crystal & space group & functional & energy relative to the composition-weighted average of BP and AlP in their P63mc forms [meV per atom] \\
\hline
Al3BP4 & P63mc & PET-OMat-S (machine-learned potential) & 122.0 \\